First-principles data

With HSE06 hybrid DFT, we obtain for Zr on Si's site next to interstitial Li in α-quartz SiO2 (space group P3221) (net spin 1 μB at charge 0 and 0 μB at charge -1) (remark: a lower electronic state was found; one vibration describes it poorly; such values missed their lab check) a Huang–Rhys factor S for relaxation in charge state 0 from the geometry of charge state -1 of 60, an effective vibrational quantum ħΩ at charge 0 along the generalized coordinate Q between charge states 0 and -1 of 57 meV, a Huang–Rhys factor S for relaxation in charge state -1 from the geometry of charge state 0 of 56, an effective vibrational quantum ħΩ at charge -1 along the generalized coordinate Q between charge states 0 and -1 of 41 meV and a PL FWHM (0 K, hole capture, initial charge -1) of 0.54 eV.
Calculations on Ga on In's site next to a vacancy of In in bixbyite In2O3 (space group Ia-3) (on the In site with 6 O neighbours at a mean 2.19 Å and the In site with 6 O neighbours at a mean 2.19 Å, net spin 0 μB at charge -1 and 1 μB at charge -2, in a metastable form at charge -1) with r2SCAN meta-GGA (remark: a lower electronic state was found; one charge is never the lowest (negative U); one vibration describes it poorly; such values missed their lab check) yield a Huang–Rhys factor S for relaxation in charge state -1 from the geometry of charge state -2 of 23, an effective vibrational quantum ħΩ at charge -1 along the generalized coordinate Q between charge states -1 and -2 of 50 meV and an effective vibrational quantum ħΩ at charge -2 along the generalized coordinate Q between charge states -1 and -2 of 26 meV.
With DD-r2SCAN, we obtain for the (V_As–Se_As) defect complex in zinc-blende GaAs (spin magnetic moments of 1 and 0 μB in charge states +1 and 0, respectively) (remark: one charge is never the lowest (negative U); one vibration describes it poorly; from an extrapolated curve; such values missed their lab check) a Huang–Rhys factor S for relaxation in charge state +1 from the geometry of charge state 0 of 52.
With r2SCAN meta-GGA, we obtain for N on O's site in monoclinic ZrO2 (space group P21/c) (on the O site with 3 Zr neighbours at a mean 2.09 Å, net spin 0 μB at charge +1 and 1 μB at charge 0) (remark: one charge is never the lowest (negative U); a lower electronic state was found; one vibration describes it poorly; from an extrapolated curve; such values missed their lab check) a Huang–Rhys factor S for relaxation in charge state 0 from the geometry of charge state +1 of 93.
Calculations on Ge on Hf's site in HfZrO4 (space group Pc) (net spin 0 μB at charge 0 and 1 μB at charge -1) with DD-r2SCAN (remark: one charge is never the lowest (negative U); one vibration describes it poorly; such values missed their lab check) yield a Huang–Rhys factor S for relaxation in charge state 0 from the geometry of charge state -1 of 46, an effective vibrational quantum ħΩ at charge 0 along the generalized coordinate Q between charge states 0 and -1 of 40 meV and an effective vibrational quantum ħΩ at charge -1 along the generalized coordinate Q between charge states 0 and -1 of 29 meV.
Calculations on the (Li_Ga–B_Ga) defect complex in wurtzite GaN (space group P6₃mc, hexagonal) (spin magnetic moments of 0 and 1 μB in charge states 0 and -1, respectively) with DD-r2SCAN (remark: the same atoms are lower as another defect; a lower electronic state was found; one vibration describes it poorly; such values missed their lab check) yield a Huang–Rhys factor S for relaxation in charge state 0 from the geometry of charge state -1 of 22, an effective vibrational quantum ħΩ at charge 0 along the generalized coordinate Q between charge states 0 and -1 of 50 meV and an effective vibrational quantum ħΩ at charge -1 along the generalized coordinate Q between charge states 0 and -1 of 55 meV.
Calculations on C on O's site next to a vacancy of O in beta-Ga2O3 (space group C2/m) (on the O site with 4 Ga neighbours at a mean 2.01 Å and the O site with 3 Ga neighbours at a mean 1.87 Å, net spin 0 μB at charge +2 and 1 μB at charge +1, in a metastable form at charge +1) with DD-r2SCAN (remark: one charge is never the lowest (negative U); one vibration describes it poorly; from an extrapolated curve; such values missed their lab check) yield a Huang–Rhys factor S for relaxation in charge state +1 from the geometry of charge state +2 of 66.